Simulation summary

Within DFT (PBEsol), half-Heusler ScNiSb (+1% biaxial strain in the (111) plane, other dimensions held) is found to have a ⟨d_NN⟩ of 2.616 Å, a d_min(Sc–first shell) of 2.616 Å and a longest Sc bond length in the first coordination shell of 2.636 Å.